Simulation summary

formula	symmetry	system	theory	remark	result
CrTlS2	R3m, no. 160	-	revPBE	-	electronic DOS in a window of about ±0.2 eV centered on the Fermi energy 0.367 states/eV per atom; average Fermi velocity 2.585 10⁵ m/s; spin polarization near E_F 52.96 %; maximum local spin moment 2.666 μB
Zr2Ta3C5	I4/mmm, no. 139	-	DFT (r2SCAN)	-	electronic DOS in a window of about ±0.2 eV centered on the Fermi energy 0.282 states/eV per atom
ZrVSSe3	P3m1, no. 156	-	DFT (LDA)	-	electronic DOS in a window of about ±0.2 eV centered on the Fermi energy 0.428 states/eV per atom; spin polarization near E_F 27.71 %; maximum local spin moment 0.945 μB
Cd4Se3Te	R-3m, no. 166	-	WC	-	electronic DOS in a window of about ±0.2 eV centered on the Fermi energy 0.220 states/eV per atom
MoTiN2	P63/mmc, no. 194	(0001)-plane biaxial strain: -1%	DFT (r2SCAN)	-	electronic DOS in a window of about ±0.2 eV centered on the Fermi energy 0.570 states/eV per atom
AlCuNi	I4mm, no. 107	(100)-plane biaxial strain: -2%	SCAN	-	electronic DOS in a window of about ±0.2 eV centered on the Fermi energy 0.443 states/eV per atom; average Fermi velocity 6.675 10⁵ m/s
Si3GeSn2	Imm2, no. 44	-	DFT-PBEsol	-	electronic DOS in a window of about ±0.2 eV centered on the Fermi energy 0.080 states/eV per atom
HfTi2NbN4	P4mm	-	LAK	-	electronic DOS in a window of about ±0.2 eV centered on the Fermi energy 0.383 states/eV per atom
CoWGe	P-62m, no. 189	-	DFT (LDA)	-	electronic DOS in a window of about ±0.2 eV centered on the Fermi energy 1.295 states/eV per atom; spin polarization near E_F -14.93 %; maximum local spin moment 0.407 μB
La2NiZnSb4	P-4m2	at 2 GPa	DFT-PBEsol	-	electronic DOS in a window of about ±0.2 eV centered on the Fermi energy 0.307 states/eV per atom
Ga3SbBi2	P3m1, no. 156	lattice fixed to that of In3SbBi2	PW91+SOC	-	electronic DOS in a window of about ±0.2 eV centered on the Fermi energy 0.150 states/eV per atom
VTiHf2N4	P2/m, no. 10	-	DFT-PBE	-	electronic DOS in a window of about ±0.2 eV centered on the Fermi energy 0.395 states/eV per atom; spin polarization near E_F -7.65 %; maximum local spin moment 1.119 μB
Ag2Cu2Al3	I4mm	-	WC	-	electronic DOS in a window of about ±0.2 eV centered on the Fermi energy 0.201 states/eV per atom
CdI2-type rhodium ditelluride	-	-	DFT (LDA)	-	electronic DOS in a window of about ±0.2 eV centered on the Fermi energy 0.545 states/eV per atom; average Fermi velocity 6.588 10⁵ m/s
Nb2AsP	Imm2	+1.5% shear strain between [010] and [100]	vdW-DF-cx	doubtful	electronic DOS in a window of about ±0.2 eV centered on the Fermi energy 0.176 states/eV per atom; average Fermi velocity 3.093 10⁵ m/s
Al4NiRhIr2	P4mm, no. 99	under biaxial strain of +2.25% in the (001) plane, other dimensions fixed	DFT-PBEsol	-	electronic DOS in a window of about ±0.2 eV centered on the Fermi energy 0.415 states/eV per atom